DFT results

r²SCAN, against HSE06's band edges gives N on S's site in MgS in P63/mmc a height of N's acceptor level above the valence-band top of 0.86 eV and a defect's deepest level, from the nearer band edge of 0.86 eV.